Calculated properties

According to r2SCAN+rVV10, ordered Cd0.25Zn0.75P2 (space group #5) has an incompressibility of 76 GPa. According to r2SCAN+rVV10, Li8PbHg4Sn3Te16 (space group P-4m2) has an incompressibility of 29 GPa. According to DFT-r2SCAN, Sc10Ru2Sn5 (space group Cm) has an incompressibility of 77 GPa. According to DFT-PBEsol, Cu4Ca3Si2 (space group #65) has an incompressibility of 64 GPa. At the DFT-r2SCAN level, BaAs (space group #189) shows an incompressibility of 36 GPa. At the DFT-r2SCAN level, Ni8Ba3CsGe2As6 (space group #123) shows an incompressibility of 57 GPa. At the DFT-r2SCAN level, Sc4HfSiO20As4 (space group #88) shows an incompressibility of 173 GPa. At the DFT-r2SCAN level, Hf2N (space group #58) shows an incompressibility of 199 GPa.